Simulation summary

formula	space group	theory	result
orthorhombic CoCuNi2	Pmmm	r²SCAN	Ni–Ni nearest-neighbor distance 2.45 Å; nearest-neighbour bond length d(Co–Ni) 2.46 Å; Cu–Cu nearest-neighbor distance 2.48 Å
monoclinic CePm2S6Tl3	C2/m	r2SCAN+rVV10	nearest-neighbour bond length d(Pm–S) 2.83 Å; nearest-neighbour bond length d(Ce–S) 2.85 Å; nearest-neighbour bond length d(Tl–S) 3.22 Å
cubic Cu2ZnZr3	Fd-3m	r²SCAN	nearest-neighbour bond length d(Cu–Zn) 2.55 Å; nearest-neighbour bond length d(Zr–Cu) 2.87 Å
Tl4SnSe3	I4/mcm	r2SCAN+rVV10	nearest-neighbour bond length d(Tl–Se) 2.96 Å; nearest-neighbour bond length d(Sn–Se) 3.13 Å
monoclinic Ag6AtCl5	C2/m	r²SCAN	nearest-neighbour bond length d(Ag–Cl) 2.67 Å; nearest-neighbour bond length d(Ag–At) 3.00 Å
Cs3Y3HfS8	R-3m	r2SCAN+rVV10	nearest-neighbour bond length d(Hf–S) 2.59 Å; nearest-neighbour bond length d(Y–S) 2.72 Å; nearest-neighbour bond length d(Cs–S) 3.45 Å
trigonal CaO2Zn	P3121	r²SCAN	nearest-neighbour bond length d(Zn–O) 1.92 Å; nearest-neighbour bond length d(Ca–O) 2.28 Å
tetragonal Ca2MgPd	P4/mmm	r²SCAN	nearest-neighbour bond length d(Ca–Pd) 3.05 Å; nearest-neighbour bond length d(Ca–Mg) 3.49 Å
orthorhombic ordered ScSe0.8S0.2	Immm	r²SCAN	nearest-neighbour bond length d(Sc–S) 2.58 Å; nearest-neighbour bond length d(Sc–Se) 2.71 Å
hexagonal Al3RuSc10	P63/mmc	r²SCAN	nearest-neighbour bond length d(Sc–Ru) 2.59 Å; nearest-neighbour bond length d(Sc–Al) 2.83 Å
monoclinic Ac2K3Se6Y	C2/m	r2SCAN+rVV10	nearest-neighbour bond length d(Y–Se) 2.90 Å; nearest-neighbour bond length d(Ac–Se) 3.08 Å; nearest-neighbour bond length d(K–Se) 3.27 Å
cubic CuGeRhRu	F-43m	r²SCAN	nearest-neighbour bond length d(Rh–Cu) 2.57 Å; nearest-neighbour bond length d(Ru–Cu) 2.57 Å; nearest-neighbour bond length d(Ru–Ge) 2.57 Å
double perovskite Ca2InNbO6	-	r²SCAN	nearest-neighbour bond length d(Nb–O) 1.98 Å; nearest-neighbour bond length d(In–O) 2.15 Å; nearest-neighbour bond length d(Ca–O) 2.32 Å
cubic Br6EuNaRb2	Fm-3m	r2SCAN+rVV10	nearest-neighbour bond length d(Eu–Br) 2.81 Å; nearest-neighbour bond length d(Na–Br) 2.81 Å; nearest-neighbour bond length d(Rb–Br) 3.97 Å
tetragonal BLaRu2Zn2	P4/mmm	r²SCAN	nearest-neighbour bond length d(Ru–B) 2.10 Å; nearest-neighbour bond length d(Ru–Zn) 2.56 Å; nearest-neighbour bond length d(La–B) 2.78 Å
cubic AgK3	Fm-3m	r²SCAN	nearest-neighbour bond length d(K–Ag) 3.86 Å; K–K nearest-neighbor distance 3.86 Å
trigonal AtBr7Pb4	P3m1	r2SCAN+rVV10	nearest-neighbour bond length d(Pb–Br) 3.04 Å; nearest-neighbour bond length d(Pb–At) 3.29 Å
rhombohedral Be2Cl8NpTl	R-3	r2SCAN+U	nearest-neighbour bond length d(Be–Cl) 1.93 Å; nearest-neighbour bond length d(Np–Cl) 2.77 Å; nearest-neighbour bond length d(Tl–Cl) 3.58 Å
cubic GaNV3	Pm-3m	r²SCAN	nearest-neighbour bond length d(V–N) 1.98 Å; nearest-neighbour bond length d(V–Ga) 2.80 Å
Fr2TlCeF6	Fm-3m	r2SCAN+U	nearest-neighbour bond length d(Ce–F) 2.29 Å; nearest-neighbour bond length d(Tl–F) 2.67 Å; nearest-neighbour bond length d(Fr–F) 3.51 Å
W6MoCr	P4/mmm	r²SCAN	nearest-neighbour bond length d(W–Cr) 2.70 Å; W–W nearest-neighbor distance 2.70 Å; nearest-neighbour bond length d(W–Mo) 2.73 Å
rhombohedral CCr2Pd2	R-3m	r²SCAN	nearest-neighbour bond length d(Cr–C) 1.99 Å; nearest-neighbour bond length d(Cr–Pd) 2.66 Å
orthorhombic LaMg3PtRh2Y2	Amm2	r²SCAN	nearest-neighbour bond length d(Mg–Pt) 2.66 Å; nearest-neighbour bond length d(Mg–Rh) 2.79 Å; nearest-neighbour bond length d(La–Rh) 2.98 Å; nearest-neighbour bond length d(Y–Rh) 2.99 Å
tetragonal Mn2NbV	P4/mmm	r²SCAN	nearest-neighbour bond length d(V–Mn) 2.61 Å; nearest-neighbour bond length d(Nb–Mn) 2.71 Å